Calculated properties

Task: estimate the DFT-r2SCAN result for Pb at the Σ9 symmetric tilt grain boundary with [1$\bar{1}$0] tilt axis and (221) habit plane in fcc Al (substituting for Al 2.5 Å from the boundary plane, one solute atom per 0.96 nm²) (remark: this method missed its lab check).
Answer: segregation energy from a substitutional site in bulk Al (negative if bound) -0.50 eV